First-principles data

Crystal; System; Method; Remark; Desorption energy of the gas-phase product [eV]
amorphous SiO2 with a surface OH density of 4.1 nm⁻²; "etch step (*O)SiF3 + PF3(g) → *OPF2 + SiF4(g) (PF3 breaking the last Si-O back bond; once the site has reacted with 2 HF), at the silicon atom originally bound to fluorine at 1.56, 1.57 and 1.57 Å and to oxygen at 1.60 Å, with the 1.60 Å bond being cleaved, 1.45 nm² slab model"; rev-vdW-DF2//r2SCAN+rVV10; "not checked against measurements; a better way to the gas may need less; one patch of a glass that a learned potential made; one site of one small amorphous model; the surface is metastable, as it has a lower form"; 0.19